Calculated properties

## Hg₂ZnS₂Se (P3m1), Br on the S site (Br_S) (next to 4 Hg), dopant: Br, 12.5%
PBE results
lattice constant a: 4.189 angstrom
c-axis length: 10.56 angstrom
mean distance between the dopant and its 4 nearest neighbours: 2.992 angstrom
change in average atomic volume: 3.603 %

## BaPtP (P2₁3), K on the Ba site (K_Ba), dopant: K, 25%
PBE results
lattice constant a: 6.574 angstrom
mean distance between the dopant and its 20 nearest neighbours: 3.682 angstrom
change in average atomic volume: -1.005 %

## Cu3Au-type CdPt₃
PBEsol results
lattice constant a: 3.981 angstrom
lab value: a = 3.977 Å (α', ordered Cu3Au type)

## Ga₃PAsSb (P3m1)
PBE results
lattice constant a: 4.123 angstrom
c-axis length: 10.11 angstrom

## Cu₂InAl₃ (Fmm2)
PBE results
lattice constant a: 5.037 angstrom
unit-cell edge length b: 8.874 angstrom
c-axis length: 8.753 angstrom

## Sn₃GeO₈ (Immm)
PBE results
lattice constant a: 6.324 angstrom
unit-cell edge length b: 6.715 angstrom
c-axis length: 6.732 angstrom

## Mg₂CdHg₂S₂Te₃ (Cm)
LDA results
lattice constant a: 22.65 angstrom
unit-cell edge length b: 4.351 angstrom
c-axis length: 6.001 angstrom
volumetric mass density: 5.868 g cm⁻³
nearest-neighbor distance averaged over all atoms: 2.586 angstrom
lattice angle β of the conventional cell: 105.0 degrees

## NaCl-type CaTe
PBE results
lattice constant a: 6.393 angstrom
lab value: a = 6.34 Å (rock-salt, 298 K)

## LaSc₂RuO₆ (R3), Al on the Ru site (Al_Ru), 1 in every 4 substituted
PBEsol results
lattice constant a: 5.420 angstrom
c-axis length: 14.44 angstrom
mean distance between the dopant and its 6 nearest neighbours: 1.969 angstrom
change in average atomic volume: -0.916 %

## MgZnGeO4 (Imma), F substituting for O (next to 1 Ge, 1 Mg and 2 Zn), 1 in 16
PBEsol results
lattice constant a: 5.932 angstrom
unit-cell edge length b: 5.956 angstrom
c-axis length: 8.556 angstrom
mean distance between the dopant and its 4 nearest neighbours: 2.188 angstrom
change in average atomic volume: 2.278 %

## InAlS₃ (R3c), P on the S site (P_S), 1 in every 18 substituted
PBE results
lattice constant a: 6.375 angstrom
c-axis length: 17.10 angstrom
mean distance between the dopant and its 4 nearest neighbours: 2.573 angstrom
change in average atomic volume: 0.477 %

## Hf₃TiN₄ (Pmm2)
PBE results
lattice constant a: 3.108 angstrom
unit-cell edge length b: 5.373 angstrom
c-axis length: 5.374 angstrom